Simulation summary

formula, method, remark, result
P63/mmc Tb(0001) on P63mc ZnS(10-10) [4H polytype], r²SCAN+rVV10 with HSE06 band edges, this method failed a lab check: a barrier's change between two metals on one substrate; 4f levels left out, electron injection barrier 0.47 eV; hole injection barrier 2.98 eV
C2/m NbSb2(10-1) on P63/mmc Hf(0001), r²SCAN+rVV10, -, ideal work of separation 2.46 J m⁻²; shortest nearest-neighbour distance across the interface 2.69 Å; Φ(NbSb2) − Φ(Hf) 0.24 eV